Computed values

We ran MACE-MPA-0+D3(BJ) (machine-learned potential) on BaBi2O4 (C2/m) and found that its lowest zone-centre optic mode frequency (negative when imaginary) is 34.83 1/cm.